Computed values

According to RPBE//rev-vdW-DF2, the reaction 2 Ni2Si(s) + Si2H6(g) → 4 NiSi(s) + 3 H2(g) (remark: not checked against measurements) has a ΔE_rxn (electronic) of -0.76 eV, a reaction Gibbs energy at 200 °C with all gaseous species at partial pressures of 1 bar of -1.70 eV, a reaction Gibbs energy at 300 °C with all gaseous species at partial pressures of 1 bar of -1.87 eV and a reaction Gibbs energy at 400 °C with all gaseous species at partial pressures of 1 bar of -2.04 eV.